Formula & Symmetry & System & Method & Remark & Result \\
\hline
Ga2AlSb3 & Pmm2 & Sn substituting for Ga (site 2 of 3), 1 in 8 & DFT-r2SCAN & - & lattice constant a 4.376 Å; lattice constant b 13.27 Å; lattice constant c 6.189 Å; mean distance from the doped site to its 4 nearest neighbours 2.850 Å; change in volume per atom 3.140 % \\
Ta3Mo & I4/mmm & - & DFT-PBEsol & - & calculated band gap 0.00 eV \\
SrScIn & P4/nmm & (100) surface, 12.3 Å film & DFT-HSE06 & doubtful: it includes the strain energy of another functional's geometry & surface energy 0.92 J/m² \\
orthorhombic AlAu4Pd & No. 38 & - & SevenNet-0 (machine-learned potential) & doubtful: it relaxed to a cell whose proportions differ from the given one's by over 8% & volume 17.1 Å³ per atom \\
CaPdSeO6 & P312 & (11-20) surface, 10.0 Å film & DFT-HSE06 & - & mean distance to the nearest neighbour 1.833 Å; distance between the film's outermost nuclei 9.366 Å; shortest distance between two atoms 1.635 Å \\
WC-type zirconium monotelluride & - & Sr substitutional on Zr (Sr(Zr)), 1 of 18 replaced & DFT-PBEsol & - & density of states within about 0.4 eV of the Fermi level 0.434 states/eV per atom \\
rhombohedral CoCu2S8Ti3 & No. 166 & P substitutional on S (P(S)) (next to 1 Cu and 3 Ti), 1 of 16 replaced & DFT-HSE06 & - & net spin moment of the cell 0.902 μB; largest spin moment on one atom 0.274 μB \\
ZnCdGe2N4 & Pc & - & PBEsol0 & - & calculated band gap 3.41 eV \\